Calculated properties

| Formula | System | Theory | Result |
|---|---|---|---|
| the first transition state in the aqueous cleavage of the Hf-O bond of Hf(OH)3-OHf(OH)3 (a cluster model of HfO2) by HF2⁻ | 3 further explicit waters, etchant at 1 mol/L, a path on which the metal first binds the new group; at this point: Hf-F forms and H transfer | ωB97M-V/SMD//B3LYP-D4 | Hf–O(leaving group) Wiberg bond index 0.43; charge of the central Hf in Knizia's intrinsic atomic orbital scheme 1.78 e; IAO partial charge of the leaving oxygen atom -0.82 e; forming-bond Hf–F Wiberg index 0.07 |
| intermediate no. 3 in the aqueous H₃PO₄ reaction that cleaves the Hf-O bond of Hf(OH)₃-OHf(OH)₃, a HfO₂ cluster model | 2 further explicit waters, etchant at 1 mol/L, a path on which the metal first binds the new group; at this point: with the bond whole and a new group other than water on the metal | ωB97M-V/SMD//B3LYP-D4 | Hf–O(leaving group) Wiberg bond index 0.41; charge of the central Hf in Knizia's intrinsic atomic orbital scheme 1.74 e; IAO partial charge of the leaving oxygen atom -0.80 e |